Computed values

| compound | symmetry | case | functional | remark | result |
|---|---|---|---|---|---|
| Nb₄Hf | C2/m, No. 12 | - | DFT-LDA | - | density of states within about 0.2 eV of the Fermi level 1.442 states/eV per atom |
| PbNiLu | P6₃mc, No. 186 | at 8 GPa | SCAN | - | density of states within about 0.2 eV of the Fermi level 0.612 states/eV per atom |
| As4Se2S3 | C2/c | -2.4% uniaxial strain along [100] | r²SCAN+D3(BJ) | - | electron effective mass 0.55 electron masses |
| CoPtFe₃Mn₃ | P4mm, No. 99 | - | r2SCAN meta-GGA | - | density of states within about 0.2 eV of the Fermi level 0.942 states/eV per atom; spin polarisation near the Fermi level -1.23 %; largest spin moment on one atom 3.072 μB |
| Ga₃Rh₄Ge | R3, No. 146 | - | WC | - | density of states within about 0.2 eV of the Fermi level 0.555 states/eV per atom |
| Mg2IrCuO6 | R3 | - | optPBE-vdW | doubtful: it includes the strain energy of another functional's geometry | formation energy -1.64 eV per atom |
| VPSiO | Pmc2₁, No. 26 | - | vdW-DF2 | not the ground state | magnetic moment 0.10 μB per atom |
| NbCs₃O₄ | Imm2, No. 44 | (001) in-plane biaxial strain of +1.5%, no out-of-plane cell relaxation | vdW-DF | - | electron effective mass 0.54 electron masses |
| In₂AuNi₂ | P3m1, No. 156 | - | DFT (PBEsol) | - | elastic constant C33 261.1 GPa; elastic constant C44 36.07 GPa; Poisson's ratio (Hill average) 0.347; longitudinal speed of sound in a polycrystal 4.134 km/s; transverse speed of sound in a polycrystal 2.000 km/s; elastic Debye temperature 262.5 K |
| AlIr₃ | I4/mcm, No. 140 | - | MS-PBEl | - | density of states within about 0.2 eV of the Fermi level 0.734 states/eV per atom |
| PdGeTe3 | C2/m | - | HSE06 hybrid DFT | - | calculated smallest direct gap 0.682 eV; median energy of the optical transitions 2.893 eV |
| Na₂CsAs | Fm-3m, No. 225 | - | DFT (PBEsol) | - | hole mass (harmonic mean over directions) 0.188 m_e; shear modulus (Hill average) 4.02 GPa; Young's modulus (Hill average) 11.34 GPa; elastic constant C11 42.66 GPa; elastic constant C12 10.48 GPa |
| Al₂WTi₂ | C2/m, No. 12 | - | r2SCAN meta-GGA | - | formation energy -0.27 eV per atom |
| NiF₃ | Pm-3m, No. 221 | constrained to the TiF₃ lattice | r2SCAN meta-GGA | - | bulk modulus 29 GPa |
| Hf₆P₂As | P-62m, No. 189 | - | PET-OMat-S (machine-learned potential) | - | bulk modulus 145 GPa |
| GeBiTe₃ | R-3, No. 148 | constrained to the SiBiTe₃ lattice | rev-vdW-DF2 | - | calculated band gap 0.22 eV |